DFT results

1. Li2SrS2 (P-3m1, #164), on the lattice of Li2SrSe2: SCAN computed direct band gap 3.882 eV
2. HfAs2O6F2 (P-3m1, #164): DD-RSH-CAM computed direct band gap 8.768 eV
3. Ag2ZrCl6 (R-3), +1% biaxial strain in the (0001) plane: M08-SO computed direct band gap 7.161 eV
4. InGa5P3As3 (P3m1): DFT-HSE06 computed direct band gap 1.052 eV